Calculated properties

Formula; Symmetry; System; Method; Result
InGaPSb; Pmm2, no. 25; -1% biaxial strain in the (001) plane; PBE+D3(BJ); volume per atom 27 Å3/atom
W2Mo2SeS7; Cm, no. 8; +3% biaxial strain in the (100) plane, other dimensions held; PBE+D3(BJ); calculated band gap Eg 0.3 eV
lutetium pyrogermanate (Lu2Ge2O7); Fd-3m, no. 227; on the lattice of Lu2Zr2O7; MACE-MPA-0 (machine-learned potential); "vL (polycrystal) 4.699 km s⁻¹; transverse acoustic velocity vT in polycrystalline form 2.847 km s⁻¹; θD^el 398.6 K"
MoWO6; P4mm; -1.2% uniaxial strain along [110]; PBE; "a-axis lattice constant 5.296 Å; c lattice constant 4.106 Å; ρ 5.419 g/cc; shortest O–neighbor distance in the first coordination shell 1.711 Å; average lateral strain 0.440 %"
W2Mo2SSe7; Cm, no. 8; -0.75% biaxial strain in the (100) plane; GFN1-xTB (tight binding); "orientationally averaged effective hole mass (harmonic average) 0.727 m0; E(ε) − E(0) 1.218 meV per atom; average in-plane stress (σxx + σyy)/2 (tensile > 0) -1.382 GPa"
KLaC2O6; Cm, no. 8; +1.5% biaxial strain in the (001) plane; AM05; volume per atom 14 Å3/atom
YSc3InN5; Cm, no. 8; -; LDA; "a-axis lattice constant 10.60 Å; unit-cell edge length b 3.229 Å; c lattice constant 7.900 Å; ρ 5.736 g/cc; average nearest-neighbor distance 2.210 Å; lattice parameter β (conventional cell) 119.0 degrees"
Ca2Cu; Pnma, no. 62; +3.6% uniaxial strain along [100], other dimensions held; PET-OMat-S (machine-learned potential); "E(ε) − E(0) 4.354 meV per atom; applied uniaxial stress (σ > 0 for tension) 1.211 GPa"